- methylated amorphous SiO2 (a model of SiOCH), with 2.8 Si-CH3 and 1.4 OH per nm², reaction Ru(chd)(CO)3 → Ru(chd)(CO)2* + CO (Ru(chd)(CO)3 = tricarbonyl(1,3-cyclohexadiene)ruthenium) at a full inhibitor layer of bis(dimethylamino)dimethylsilane (bound by SiMe2(NMe2)2 + H* → SiC4H12N* + C2H7N; 0.7 per nm²), 1.45 nm² cell, gas at 10 Pa: transition-state theory on optB88-vdW//r²SCAN+rVV10 (remark: not checked against measurements; a spectator ligand has slipped on or left its metal; from a constrained structure, not a true saddle; one patch of a glass that a learned potential made; the constraint may raise the top; the slab may have a lower form; the true top may be higher; with estimated vibrations) log10[k(250 °C)/s⁻¹] for the adsorbed precursor state reacting -8.8
- amorphous InGaZnO4 (a-InGaZnO4), In atom (with a share of the trapped electrons; neighbours O at 2.16, 2.17, 2.19 and 2.23 Å; nearest metal In at 2.81 Å; 1.52 Å from the defect) at an O vacancy (charge 0; the missing O was bonded to 3 In and 1 Zn; nearest metals In at 1.5 Å, In at 2.0 Å, In at 2.4 Å, Zn at 2.5 Å and Zn at 3.1 Å): r2SCAN (remark: not checked against measurements; a learned potential made the glass; with the core hole its sign may differ) initial-state In 1s core-level binding energy shift relative to the In average in the defect-free film 0.43 eV, change in the atom's initial-state In 1s binding energy on introducing the defect 0.75 eV
- hydroxylated monoclinic-phase HfO2 (-111), OH site density 2.3 per nm² terminal plus 2.3 per nm² bridging, reaction O-H* + O-HfCl3* → (O)2HfCl2* + HCl (later ligand exchange; following O-H* + HfCl4 → O-HfCl3* + HCl; the grafted Hf is bonded to two O and one OH of the surface), 1.31 nm² supercell: r²SCAN+rVV10 zero-point energy correction to the activation energy -0.12 eV, difference in zero-point energy between the separated products and the reactant state (products minus reactant) -0.15 eV
- gaseous P(OSiMe3)3: PBE0-D3(BJ) shortest P-O bond length (center to ligand) 1.605 Å, maximum P-O distance between the central atom and its ligands 1.622 Å, intrinsic atomic orbital charge on the central P 1.26 e, net Bader charge on the P center 2.32 e
- orthorhombic TiSi2 (space group Cmcm, No. 63), one O atom captured by the Si monovacancy, energetically most favorable Si site: RPBE on rescaled r²SCAN geometries (remark: not checked against measurements) log10 of the vacancy concentration per host atom required to trap 50% of the O at 100 °C -17.2, log10 of the vacancy concentration per host atom required to trap 50% of the O at 400 °C -9.9, log10 of the vacancy concentration per host atom required to trap 50% of the O at 800 °C -6.5
- NiI2* → NiI* + I* on Ni/Si-terminated NiSi(111): rev-vdW-DF2 (remark: this method missed its lab check) activation energy from the adsorbed reactant 0.07 eV
- fluorinated β-Ga2O3(010), θ(F) = 11.6 nm⁻², reaction Ga* + 3 F* + 2 CH3SH(g) → Ga vacancy + GaF(SCH3)2(g) + 2 HF(g) at a top Ga atom (originally bonded to 3 F and 2 O), 1.37 nm² supercell: HSE06-D3(BJ)//r²SCAN+rVV10 (remark: r2SCAN+rVV10 missed its lab check on which materials etch; the surface is metastable, as it has a lower form) overall energy of reaction per atom etched 3.81 eV
- adsorbed SiF2N(CH3)2 on the Si-terminated (011) facet of IrSi (axes chosen so that b < a < c): RPBE//rev-vdW-DF2 (remark: the same calculation in rev-vdW-DF2 missed its lab check) E_form relative to CH4, NH3, SiH4, HF and H2 gases -1.64 eV